DFT results

## CoNiSnSi (#99)
PET-OMat-S (machine-learned potential) results
volume: 14.1 Å3/atom

## PbHgS2 (#160)
HSE06@PBE results
calculated largest gap near EF: 1.556 eV
calculated gap between the highest occupied and lowest unoccupied levels: 1.556 eV

## Ga2AlAsSb2 (#44), (1 0 0) slab, 8.6 Å slab
GGA-PBE results
E_surf: 0.50 J/m2

## Cs5Sr2Bi2Sb (#107)
PET-OMat-S+D3(BJ) (machine-learned potential) results
shear modulus (VRH average): 8.03 GPa
Hill Young's modulus EH: 20.40 GPa
largest normal-mode wavenumber at the simulation cell's Brillouin-zone center: 116.1 cm-1
mixing energy relative to Cs5Sr2Sb3 and Cs5Sr2Bi3 in the I4/mmm structure: -4.541 meV per atom
Poisson's ratio from the Hill-averaged bulk and shear moduli: 0.270
longitudinal acoustic velocity (polycrystalline average): 2.343 km/s